{"compound": "aqueous [La(C6H5O7)(H2O)6]", "system": "tricapped trigonal prismatic, singlet, ligand bound by 3 carboxyl O, protonated at alcohol O; ligand, in any protonation state: citrate", "method": "ωB97M-V/SMD//B3LYP-D4 with no outer waters", "min. Wiberg BO for La–O(carboxyl)": 0.30, "La–O(ligand carboxyl) Wiberg bond order (max.)": 0.33, "smallest La–O(water) Wiberg bond index (WBI)": 0.21, "largest La–O(water) Wiberg bond index": 0.24}